Calculated properties

Compound	System	Functional	Remark	Result
amorphous In-Ga-Zn oxide (In:Ga:Zn = 1:1:4)	O atom (bonded to 1 In, 1 Ga and 1 Zn; 2.81 Å from the defect) at interstitial H (charge -1; as H on metal; nearest metals Ga at 1.6 Å, In at 2.2 Å, Zn at 2.5 Å, In at 3.4 Å and Ga at 3.5 Å)	LAK on r²SCAN geometries	such values missed their lab check; a learned potential made the glass; usually not the lowest form at this charge; includes a lasting rearrangement of the glass	C_Q(¹⁷O) 3.79 MHz
m-hafnium(IV) oxide	substitutional ruthenium impurity at the hafnium site, charge -1, spin 1/2, about C1 symmetry, nucleus: O with 1 Ru at 1.99 Å and 2 Hf at 2.01 to 2.11 Å, 1.99 Å from the atom with the most spin	r²SCAN on HSE06 geometries	in a test radical the isotropic part was over 25% off the all-electron value	isotropic ¹⁷O HFCC -1.82 MHz; ¹⁷O axial hyperfine parameter b with A∥ = a + 2b -6.26 MHz